DFT results

| crystal | case | theory | remark | result |
|---|---|---|---|---|
| bare zinc-blende ZnS(110) | surface Zn atom (bonded to 3 S, and to N of the adsorbate; level with the adsorbate-free surface's top heavy atom) beside intact adsorbed SiMe3(NMe2), coverage 0.82 per nm² | HSE06 ΔSCF on r2SCAN+rVV10 geometries | its lab check passed, but had no case like this | Zn 2p3/2 core-level shift with respect to the substrate line -0.23 eV |
| hydroxylated w-ZnO(10-10), 3.0 OH_t + 3.0 OH_b + 3.0 H2O per nm² | surface Zn atom (bonded to 3 O, and to 3 F of the adsorbate; 1.5 Å below the adsorbate-free surface's top heavy atom) beside reacted MoF6 (turned into F6MoO (with O from the slab, on Zn)), 0.75 nm⁻² coverage | HSE06 ΔSCF on r2SCAN+rVV10 geometries | its lab check passed, but had no case like this; other products may be lower | Zn 2p3/2 core-level shift with respect to the substrate line 0.27 eV |
| O(2×2)/Ru(0001) surface with hcp-site O at 1/4 ML coverage | Zn atom (bonded to 2 C, and to Ru of the surface) of intact adsorbed ZnEt2, 0.57 nm⁻² coverage | r2SCAN ΔSCF on r2SCAN+rVV10 geometries | not checked against measurements; at best metastable, as a reacted form is lower | work-function-corrected Zn 2p3/2 core-level shift relative to Zn bonded to 2 C in gaseous ZnEt2 (adsorbate-free surface Φ added) -1.88 eV; initial-state part of the Zn 2p3/2 shift (relative to Zn bonded to 2 C in gaseous ZnEt2, after adding the adsorbate-free surface's work function) 0.57 eV; final-state (screening) part of the Zn 2p3/2 shift (relative to Zn bonded to 2 C in gaseous ZnEt2, after adding the adsorbate-free surface's work function) -2.45 eV |